First-principles data

According to HISS, the (1 0 1) facet of Cu2PSe4 in I-42m, tetragonal (14.5-Å-thick slab) has an E_vac − EF of 6.1 eV. According to PET-MAD-S 1.6 (machine-learned potential), Ga2GeTe in I-42d, tetragonal has a lowest zone-center optical phonon frequency (negative if imaginary) of 63.89 cm^-1. According to hybrid DFT (HSE06), the point defect Sb(Zn) in MgZnS2 in P-4m2, tetragonal (substitution level 1/8) has a calculated largest spacing between adjacent energy levels near the Fermi level of 1.152 eV, a calculated energy separation between the highest filled and lowest empty states of 1.130 eV, a total magnetic moment per cell of 1 μB and a largest local magnetic moment (spin contribution) of 0.418 μB. At the DFT (r2SCAN) level, the point defect Au(Rh) in Sr5RhAg2 in P-1, triclinic (substitution level 1/4) shows a substitution energy of -1.3 eV. According to hybrid DFT (HSE06), SnGe5 in P2_1, monoclinic has a calculated largest spacing between adjacent energy levels near the Fermi level of 0.645 eV and a calculated energy separation between the highest filled and lowest empty states of 0.645 eV. At the TASK level, the point defect Cd(Li) in CsLi2H6N3 in Cmcm, orthorhombic (12.5% Cd doping) shows a calculated largest spacing between adjacent energy levels near the Fermi level of 3.774 eV and a calculated energy separation between the highest filled and lowest empty states of 0.000 eV. At the hybrid DFT (HSE06) level, the (0 1 0) facet of Hg3S2Se in Cmc2_1, orthorhombic (10.9-Å-thick slab) shows a calculated minimum direct band gap of 1.261 eV. According to DFT (PBEsol), Re substituting for Ta in β-Li3TaO4 in C2/c (1 in 4) (remark: doubtful: differences from other cells or methods may come from unequal k-meshes, smearings or other settings) has a largest local magnetic moment (spin contribution) of 0.936 μB.